{"compound": "VCoNiZn", "space_group": "#99", "method": "r2SCAN", "R(450 nm) [%]": 54, "R(550 nm) [%]": 53, "R(633 nm) [%]": 54, "R(650 nm) [%]": 55}
{"compound": "Hf6Ga2Al", "space_group": "P-62m", "method": "r2SCAN", "R(450 nm) [%]": 43, "R(550 nm) [%]": 57, "R(633 nm) [%]": 51, "R(650 nm) [%]": 52}
{"compound": "Y₆BiAs₂Se₃", "space_group": "#12", "method": "r2SCAN+rVV10", "R(450 nm) [%]": 30, "R(550 nm) [%]": 23, "R(633 nm) [%]": 19, "R(650 nm) [%]": 18}
{"compound": "Mg₂Ni₃Al", "space_group": "#194", "method": "r2SCAN", "R(450 nm) [%]": 44, "R(550 nm) [%]": 57, "R(633 nm) [%]": 65, "R(650 nm) [%]": 66}
{"compound": "Ca₂Cu₄ZnSi₃", "space_group": "#115", "method": "r2SCAN", "R(450 nm) [%]": 52, "R(550 nm) [%]": 54, "R(633 nm) [%]": 62, "R(650 nm) [%]": 63}
{"compound": "AgSb₂TeSe₃", "space_group": "#166", "method": "r2SCAN+rVV10", "R(450 nm) [%]": 50, "R(550 nm) [%]": 46, "R(633 nm) [%]": 45, "R(650 nm) [%]": 44}
{"compound": "Ca₃Au₂Zn₄", "space_group": "#12", "method": "r2SCAN", "R(450 nm) [%]": 62, "R(550 nm) [%]": 64, "R(633 nm) [%]": 72, "R(650 nm) [%]": 74}
{"compound": "TaCrSi₄", "space_group": "#12", "method": "r2SCAN", "R(450 nm) [%]": 47, "R(550 nm) [%]": 50, "R(633 nm) [%]": 47, "R(650 nm) [%]": 46}
{"compound": "Ho₂NiGe₆", "space_group": "#38", "method": "r2SCAN", "R(450 nm) [%]": 56, "R(550 nm) [%]": 58, "R(633 nm) [%]": 59, "R(650 nm) [%]": 59}
{"compound": "CaNiAl₆", "space_group": "#123", "method": "r2SCAN", "R(450 nm) [%]": 59, "R(550 nm) [%]": 57, "R(633 nm) [%]": 49, "R(650 nm) [%]": 49}
{"compound": "HfTiSnC", "space_group": "#186", "method": "r2SCAN", "R(450 nm) [%]": 48, "R(550 nm) [%]": 46, "R(633 nm) [%]": 48, "R(650 nm) [%]": 47}
{"compound": "Ta₂VRu", "space_group": "#225", "method": "r2SCAN", "R(450 nm) [%]": 60, "R(550 nm) [%]": 62, "R(633 nm) [%]": 58, "R(650 nm) [%]": 59}
{"compound": "WIr₅Ga₄", "space_group": "#123", "method": "r2SCAN", "R(450 nm) [%]": 46, "R(550 nm) [%]": 52, "R(633 nm) [%]": 58, "R(650 nm) [%]": 58}
{"compound": "Zr₂Co", "space_group": "#62", "method": "r2SCAN", "R(450 nm) [%]": 57, "R(550 nm) [%]": 53, "R(633 nm) [%]": 52, "R(650 nm) [%]": 52}
{"compound": "La₄Zn₃Sb₈", "space_group": "#121", "method": "r2SCAN+rVV10", "R(450 nm) [%]": 47, "R(550 nm) [%]": 46, "R(633 nm) [%]": 41, "R(650 nm) [%]": 41}
{"compound": "Y2NiSn6", "space_group": "Cmmm", "method": "r2SCAN", "R(450 nm) [%]": 54, "R(550 nm) [%]": 57, "R(633 nm) [%]": 61, "R(650 nm) [%]": 61}
{"compound": "Ag8Zn2Sn", "space_group": "C2/m", "method": "r2SCAN", "R(450 nm) [%]": 72, "R(550 nm) [%]": 71, "R(633 nm) [%]": 70, "R(650 nm) [%]": 70}
{"compound": "LiPb₂SbSe₄", "space_group": "#74", "method": "r2SCAN+rVV10", "R(450 nm) [%]": 56, "R(550 nm) [%]": 55, "R(633 nm) [%]": 56, "R(650 nm) [%]": 56}
{"compound": "ordered Mg₀.₈Zn₀.₂In", "space_group": "#2", "method": "r2SCAN", "R(450 nm) [%]": 88, "R(550 nm) [%]": 87, "R(633 nm) [%]": 86, "R(650 nm) [%]": 86}
{"compound": "Zn2InGa6", "space_group": "P4/mmm", "method": "r2SCAN", "R(450 nm) [%]": 91, "R(550 nm) [%]": 90, "R(633 nm) [%]": 90, "R(650 nm) [%]": 89}
{"compound": "MgPt₃Zn₂", "space_group": "#65", "method": "r2SCAN", "R(450 nm) [%]": 53, "R(550 nm) [%]": 57, "R(633 nm) [%]": 60, "R(650 nm) [%]": 60}
{"compound": "NbW5Mo6", "space_group": "Immm", "method": "r2SCAN", "R(450 nm) [%]": 56, "R(550 nm) [%]": 54, "R(633 nm) [%]": 57, "R(650 nm) [%]": 59}
{"compound": "Ag₂Au₆Sb", "space_group": "#12", "method": "r2SCAN", "R(450 nm) [%]": 60, "R(550 nm) [%]": 67, "R(633 nm) [%]": 73, "R(650 nm) [%]": 74}
{"compound": "Hf₂Cu₄ZnAl", "space_group": "#164", "method": "r2SCAN", "R(450 nm) [%]": 49, "R(550 nm) [%]": 48, "R(633 nm) [%]": 46, "R(650 nm) [%]": 46}